Simulation summary

1. NbPdSe6Ta, isolated sheet: DFT (PBE) workfunction 5.14 eV
2. S6SnV2, isolated sheet, cell parameters taken from SnPt2S6: DFT (PBE) workfunction 6.01 eV
3. BrClCo, isolated sheet: DFT (PBEsol) workfunction 5.81 eV
4. ZrSe3 (zirconium triselenide), isolated sheet, isotropic in-plane strain of -0.8%: DFT (LDA) workfunction 5.28 eV
5. O6ReW, isolated sheet: DFT (PBE) (remark: doubtful) workfunction 5.68 eV
6. CrTe2 (chromium ditelluride), isolated sheet: DFT (PBE) workfunction 5.13 eV
7. TaMoSe3Te, sheet, +1% biaxial strain in its plane: DFT (r2SCAN) (remark: doubtful) workfunction 5.57 eV
8. Ti2VS4Se2, sheet, on the lattice of Hf2VS4Se2: DFT (LDA) workfunction 6.00 eV
9. WMoTe4, sheet: DFT (PBE) workfunction 4.49 eV
10. PbTiS3, sheet: DFT (PBE) (remark: doubtful) workfunction 6.41 eV
11. PtTe4W, isolated sheet: revPBE workfunction 4.09 eV
12. NbSe2 (niobium(IV) selenide), isolated sheet: DFT (r2SCAN) workfunction 5.70 eV
13. MoO8ReW2, isolated sheet: DFT (PBEsol) workfunction 4.84 eV
14. SeSnTe, isolated sheet, cell parameters taken from MoSeTe: DFT (PBE) (remark: doubtful) workfunction 5.42 eV
15. ordered Sn0.5Si0.5SSe, isolated sheet: DFT (PBEsol) (remark: doubtful) workfunction 5.88 eV
16. SnMoS2Se2, sheet: DFT (r2SCAN) workfunction 6.00 eV
17. ordered Hf0.75Zr0.25SeTe, isolated sheet: DFT (PBE) workfunction 4.78 eV
18. SSeTi, isolated sheet: DFT (LDA) workfunction 5.67 eV
19. Ga2GeSe4, isolated sheet: DFT (LDA) (remark: doubtful) workfunction 5.24 eV
20. TaS2 (tantalum disulphide), isolated sheet, isotropic in-plane strain of +0.8%: DFT (PBEsol) workfunction 5.99 eV
21. ordered Zr0.5Ti0.5Se1.5Te0.5, isolated sheet: DFT (r2SCAN) (remark: doubtful) workfunction 5.11 eV
22. Mo2NbS5Se, isolated sheet: SCAN (remark: doubtful) workfunction 5.86 eV
23. Nb2PdS6, isolated sheet, isotropic in-plane strain of +2%: DFT (PBEsol) workfunction 5.74 eV
24. TaWSe4, sheet, +2% uniaxial strain in its plane, at right angles to a shortest lattice vector, other dimensions held: DFT (PBE) workfunction 5.33 eV